Q: What does LAK give for Mg$_{2}$Ti$_{2}$Ir$_{2}$InAl (P-4m2) ((001)-plane biaxial strain: +1%, cell clamped out of plane) (remark: doubtful)?
A: The average electron effective mass is 2.18 mₑ.